Computed values

With r2SCAN+rVV10, we obtain for a Ni atom (in C3NiO3; bonded to 3 C, and to O of the surface) of the adsorbed product of the step Ni(CO)4 → Ni(CO)3* + CO on monoclinic HfO$_{2}$($\bar{1}$11) hydroxylated to 2.3 bridged and 2.3 terminal OH groups/nm² (surface coverage 0.76 nm⁻²) (remark: the product may have lower forms) a shortest Ni–C bond of 1.76 Å, a longest Ni–C bond length of 1.79 Å, a Ni–O bond length to the surface of 2.02 Å and a height above the topmost non-hydrogen atom of the adsorbate-free surface of 0.8 Å.